Computed values

[r²SCAN+rVV10] adsorbate-free W(110), reaction GeH4 → GeH3* + H* (dissociative adsorption), 1.13 nm² cell (remark: this method missed its lab check on barriers; no saddle was found): barrier height with respect to the start of the path = 0.00 eV
[HSE06-D3(BJ)//r²SCAN+rVV10] bare Cu2O(111), reaction HfCl4 → HfCl3* + Cl* (dissociative adsorption), 1.24 nm² cell (remark: r2SCAN+rVV10 missed its lab check on barriers; the reference surface relaxed to a lower form): Ea (relative to the adsorbed state) = 0.46 eV, apparent barrier referenced to separated reactants = -3.37 eV, backward reaction barrier = -0.07 eV, max(Ej − Ei) over all states i and later states j of the reaction path = 0.54 eV
[HSE06-D3(BJ)//r²SCAN+rVV10 with a ωB97M-V cluster correction] otherwise Cl-terminated Si(001)-(2×1), reaction SiCl2(g) → SiCl2* (addition to dangling bonds; the Si atom bridges the two sites) at the two atoms of one dimer (bare Si and bare Si), 2.36 nm² cell (remark: r2SCAN+rVV10 missed its lab check on barriers; a barrierless path may exist; a lower path may exist; the saddle may be that of another motion): Ea (relative to the adsorbed state) = 0.19 eV, apparent barrier referenced to separated reactants = -1.34 eV, backward reaction barrier = 0.92 eV
[r²SCAN+rVV10] clean (0001) facet of α-Al2O3, ligand transfer O* + CF4 → O-CF3* + F*, which hands F to a top Al atom (originally bonded to 3 O), 1.37 nm² cell (remark: not checked against measurements): activation energy Ea, referenced to the adsorbed state = 1.69 eV, energy of the TS referenced to the separated reactants = 1.23 eV, largest cumulative energy rise between any state and a later one on the reaction pathway = 1.69 eV
[HSE06-D3(BJ)//r²SCAN+rVV10] (10-10) surface of fluorinated wurtzite-type ZnO, 11.9 F atoms/nm², ligand transfer F* + Hacac → acac* + HF, which hands acac to a top Zn atom (originally bonded to 4 F and 1 O), 1.34 nm² cell (remark: r2SCAN+rVV10 missed its lab check on barriers; a higher saddle may lie on the way; the surface is metastable, as it has a lower form): activation energy Ea, referenced to the adsorbed state = 0.60 eV, energy of the TS referenced to the separated reactants = -0.49 eV, reverse activation energy from the adsorbed products = 0.05 eV, highest overall barrier between any state and a later state, with the desorption step counted = 0.70 eV
[ωB97M-V//r²SCAN+rVV10] bare GaN(11-20) surface, reaction Ge (adatom) + Ga (top layer) → Ge (top layer) + Ga (adatom) (an adatom's exchange into the top layer), 1.14 nm² cell (remark: not checked against measurements): activation barrier = 1.32 eV, backward reaction barrier = 1.88 eV, max(Ej − Ei) over all states i and later states j of the reaction path = 1.32 eV
[r²SCAN+rVV10] non-crystalline Ta2O5 with 4.7 OH nm⁻², on which O-H* + MoO2Cl2 → O-MoO2Cl* + HCl has taken place, reaction MoO2Cl* + H2 → MoHO2* + HCl, 1.27 nm² cell (remark: not checked against measurements; one patch of a glass that a learned potential made; the precursor's own reaction is doubtful; the reference surface relaxed to a lower form; the slab has a lower form): activation energy Ea referenced to the adsorbed state = 1.37 eV, transition-state energy referenced to the reactants at infinite separation = 1.29 eV, ΔE, separated reactants → adsorbed products = 1.09 eV, energy of the separated products relative to the separated reactants = 1.49 eV, by-product desorption energy = 0.41 eV
[rev-vdW-DF2//r²SCAN+rVV10] α-quartz SiO2(0001) with 9.7 geminal silanols per nm², etch step (*O)2SiF2 + H2S(g) → (*O)SiF2(SH) + *OH (H2S breaking the Si-O back bond), 1.44 nm² cell (remark: r2SCAN+rVV10 missed its lab check on barriers; a higher saddle may lie on the way): forward barrier from the adsorbed state = 1.93 eV, ΔE‡ measured from the separated reactants = 1.45 eV, ΔE‡_rev = 1.06 eV
[optB88-vdW//r²SCAN+rVV10] bare ruthenium(10-10), reaction HfCl4 → HfCl3* + Cl*, 0.92 nm² cell (remark: r2SCAN+rVV10 missed its lab check on barriers; its electronic state is in doubt; r2SCAN+rVV10's magnetism here may be an artefact): activation energy Ea referenced to the adsorbed state = 0.25 eV, transition-state energy referenced to the reactants at infinite separation = -3.61 eV
[r²SCAN+rVV10] ZnF2(110), ligand transfer F* + Si(CH3)4 → CH3* + SiF(CH3)3, which hands CH3 to a top Zn atom (originally bonded to 5 F), 1.65 nm² cell (remark: this method missed its lab check on barriers): activation energy Ea, referenced to the adsorbed state = 1.79 eV, energy of the TS referenced to the separated reactants = 0.78 eV, reverse activation energy from the adsorbed products = 1.34 eV, highest overall barrier between any state and a later state, with the desorption step counted = 1.79 eV
[HSE06-D3(BJ)//r²SCAN+rVV10] β-Si3N4(10-10) terminated with 4.5 NH2/nm² and 4.5 NH/nm², etch step (*N)2SiF2 + HF(g) + NH3(g) → (*N)SiF3 + *NH + NH3(g) (HF breaking the Si-N back bond, with NH3 as the proton's relay; once the site has reacted with 1 HF), 1.32 nm² cell (remark: r2SCAN+rVV10 missed its lab check on barriers; a higher saddle may lie on the way; a lower path may exist; the saddle covers only part of the step): activation energy Ea, referenced to the adsorbed state = 1.17 eV, energy of the TS referenced to the separated reactants = -0.23 eV, reverse activation energy from the adsorbed products = 1.23 eV
[ωB97M-V//r²SCAN+rVV10] hydroxylated monoclinic ZrO2(001), with 7.5 bridging OH per nm², etch step *Zr + *OH + HF(g) → *Zr-F + H2O(g) (HF turning OH into H2O), 1.07 nm² cell (remark: not checked against measurements): activation energy Ea, referenced to the adsorbed state = 0.06 eV, energy of the TS referenced to the separated reactants = -0.40 eV, reverse activation energy from the adsorbed products = 0.39 eV
[PBE0-D3(BJ) on r²SCAN+rVV10 geometries] Si40O40N18C10H14 model of amorphous SiOCN with 11 at.% hydrogen, reaction Si-O + NH3 → Si-NH2 + H-O of one molecule with one Si-O bond, at the bond with the lowest transition state found (remark: barely checked against measurements; the glass is a bond-switching model; probably about 0.2 eV too low, to judge by coupled cluster on molecules): ΔE‡ relative to the molecule's lowest minimum beside the bond = 0.98 eV
[rev-vdW-DF2//r²SCAN+rVV10] otherwise hydrogen-covered (000-1) face of 4H-SiC with bilayer steps, reaction SiH3* + H* → SiH2* + H2(g) (elimination from an adsorbed fragment; the group's H leaves with the other site's H, and its Si atom bonds to that site) at an atom of a step's edge and a top atom bonded to it (Si-SiH3 and C-H), 2.62 nm² cell (remark: not checked against measurements): activation barrier = 3.66 eV, reverse activation energy from the adsorbed products = 1.73 eV
[PBE0-D3(BJ) on r²SCAN+rVV10 geometries] Si2N2O in non-crystalline form, reaction Si-N + NH3 → Si-NH2 + H-N of one molecule with one Si-N bond, at one 1.75 Å bond picked as typical, with the attacked Si bonded to 4 N, and the leaving N to 3 Si at angles of 90° and 151° to the bond (remark: barely checked against measurements; a learned potential made the glass; other bonds change too; probably about 0.2 eV too low, to judge by coupled cluster on molecules; the highest of 2 saddles; includes the molecule's move from another atom, where it may react more easily; leaves out any barrier to the bond's final parting): ΔE‡ relative to the molecule's lowest minimum beside the bond = 2.55 eV
[rev-vdW-DF2//r²SCAN+rVV10] pristine (100) surface of TiN, reaction [C6H6N]* + Zr(NMe2)4 → NMe2* + [C6H6N]Zr(NMe2)3 (Zr(NMe2)4 = tetrakis(dimethylamido)zirconium) at a full inhibitor layer of aniline (bound by aniline → C6H6N* + ½ H2; 4.5 per nm²), 1.78 nm² cell (remark: not checked against measurements; from a constrained structure, not a true saddle; its electronic state is in doubt): activation energy Ea referenced to the adsorbed state = 4.43 eV